Calculated properties

Calculations on the point defect Mn_Sc in Sc2WO6 in P42/mnm (in the growth that favours it most) with r2SCAN with HSE06 band edges (remark: further charges may be stable) yield a formation energy with Fermi level at valence band top (charge 0) of 0.39 eV. Calculations on free holes in inverse spinel MgGa2O4 in Imma with HSE06+SOC yield a Seebeck coefficient at 600 K (doping 1e+18 per cm³) of 802 μV/K, a Seebeck coefficient at 600 K (doping 1e+19 per cm³) of 603 μV/K, a Seebeck coefficient at 600 K (doping 1e+20 per cm³) of 407 μV/K and a Seebeck coefficient at 600 K (doping 1e+21 per cm³) of 224 μV/K. Calculations on V on Sb's site in kermesite (Sb2OS2) in P-1 (site 2i at 0.04 0.67 0.13) with r2SCAN+rVV10 with HSE06 band edges (remark: further charges may be stable) yield an emission width at 300 K (hole capture at charge 0) of 0.49 eV. Calculations on the 197Au Mössbauer spectrum of SrAuIn2 in Cmcm with r2SCAN meta-GGA yield a quadrupole splitting (Au) of -0.71 mm/s, a field gradient Vzz (Au) of -6.65 ×10²¹ V/m² and a field gradient's asymmetry (Au) of 0.11. With r2SCAN meta-GGA, we obtain for CaB12H12 in C2/c (at 300 K) a lattice thermal conductivity of 0.48 W/(m K), an isotopically pure lattice thermal conductivity of 0.49 W/(m K), a lattice thermal conductivity in 100 nm grains of 0.47 W/(m K), a lattice thermal diffusivity of 0.30 mm²/s and a heat capacity weighted anharmonic linewidth percent of frequency of 6.8. Calculations on TiPdZn in P4/nmm with r2SCAN meta-GGA yield an electrons outside the atoms per formula unit of 0.07. With r2SCAN meta-GGA, we obtain for the 189Os Mössbauer spectrum of Y5Os4Si14 in P21/c a mean isomer shift against a source of ¹⁸⁹Ir of -0.13 mm/s. Calculations on the germanium/GaP0.625Sb0.375 heterojunction, coherently strained to (110)-oriented Ge with HSE06+SOC yield a computed second layer's gap of 1.361 eV. With r2SCAN+rVV10, we obtain for KAuNpS3 in Cmcm a field gradient's asymmetry (K) of 0.54, a field gradient Vzz (Au) of -20.0 ×10²¹ V/m² and a field gradient's asymmetry (Au) of 0.26. With r2SCAN+SOC, we obtain for Fe2Ni3Ga in P-3m1 a magnetic anisotropy constant of 0.17 MJ/m³, a magnetic anisotropy energy of 0.024 meV per magnetic atom, a magnetic anisotropy field of 0.33 T, a magnetic hardness parameter of 0.37 and a bound on the energy product of 245 kJ/m³. Calculations on VRh6Ir2 in C2/m with r2SCAN meta-GGA yield a quadrupole coupling size (Ir) of 77.0 MHz and a highest NQR line (Ir) of 39.4 MHz. With GW (G₀W₀@r2SCAN), we obtain for Ag2ZnIn2S5 in Cm a computed band gap of 1.51 eV. With r2SCAN meta-GGA, we obtain for Ba2MgO3 in C2/c an electron Frohlich coupling of 4.89 and an electron polaron binding of 254 meV. Calculations on 197Au Mössbauer spectroscopy of La3CuAu2 in Cmmm with r2SCAN meta-GGA yield a quadrupole splitting (Au) of 0.27 mm/s, a field gradient Vzz (Au) of 2.46 ×10²¹ V/m² and a field gradient's asymmetry (Au) of 0.33. With r2SCAN+U+rVV10 shifted to the HSE06 gap, we obtain for Mn(SO4)2 in P-1 a refractive index at long wavelengths of 2.09, an electronic permittivity of 4.38, a refractive index at 589 nm of 2.30, a birefringence at long wavelengths of 0.266, a birefringence at 589 nm of 0.476 and an onset of direct absorption at 1 per μm of 2.72 eV. With r2SCAN meta-GGA, we obtain for MgCN2 in R-3m (at 300 K) a frequency below which heat is carried (50%) of 170 cm-1 and a frequency below which heat is carried (90%) of 280 cm-1.